Task: estimate the PET-OMat-S (machine-learned potential) result for a neutral manganese-site vacancy in tetragonal Cu2MnSiS4 [#121] (32-atom simulation cell, with respect to the elemental phases).
Answer: formation energy E_f 1.47 eV

Q: What does DFT (r2SCAN) give for a phosphorus substitutional on oxygen in PtCoO2 delafossite (1 out of 14)?
A: The D(E) averaged from about 0.4 eV below to about 0.4 eV above E_F is 0.350 states/eV per atom.